Calculated properties

Task: estimate the DFT-r2SCAN result for normal spinel MgAl2O4.
Answer: smallest direct gap of the r2SCAN band structure underlying the model 6.26 eV

Task: estimate the DFT-r2SCAN result for CaGa2P2 (P6_3/mmc).
Answer: smallest direct gap of the r2SCAN band structure underlying the model 1.26 eV